Calculations on an O atom (bonded to 1 Ga and 2 Zn; 3.12 Å from the defect) at an O vacancy (charge +2; the missing O was bonded to 1 Ga and 2 Zn; nearest metals Zn at 2.6 Å, Zn at 2.8 Å, Zn at 2.9 Å, Ga at 2.9 Å and Ga at 3.5 Å) in amorphous-phase InGaZnO4 with HSE06 on r2SCAN geometries (remark: such values missed their lab check; a learned potential made the glass) yield a ¹⁷O quadrupole coupling constant (C_Q) of 6.12 MHz.